Calculations on KNiCrF6 (potassium nickel chromium fluoride) (Imma) with PBE+U yield a largest single-site spin moment (m_max) of 2.900 μ_B.
Calculations on Eu3Ir4Sn4 intermetallic (I-43m) with PBE+U yield a largest single-site spin moment (m_max) of 6.740 μ_B.
Calculations on cobalt monosilicide (Pmmn) with HSE06 yield a largest single-site spin moment (m_max) of 0.918 μ_B.
Calculations on KFeHf2F11 (potassium iron hafnium fluoride) (Cm) with r²SCAN yield a largest single-site spin moment (m_max) of 3.730 μ_B.
With PBE+U, we obtain for K3MnF6 (P-1) a largest single-site spin moment (m_max) of 3.820 μ_B.
With HSE06, we obtain for cubic perovskite BaFeO3 (spins ferromagnetic) a largest single-site spin moment (m_max) of 3.738 μ_B.
Calculations on SrYCo4O7 (strontium yttrium cobalt oxide) (C2) with r²SCAN yield a largest single-site spin moment (m_max) of 2.670 μ_B.
Calculations on BaNi2O8Si2 (P-3m1) with PBE+U yield a largest single-site spin moment (m_max) of 2.170 μ_B.